Simulation summary

In₆Ga₄P₆SbAs₃ (Pm, no. 6) was studied in HSE06 (remark: doubtful: it includes the strain energy of another functional's geometry), where its ΔH_mix relative to In₃Ga₂P₃As₂ (Cm) and In₃Ga₂P₃Sb₂ (Cm) equals -0.856 meV atom⁻¹.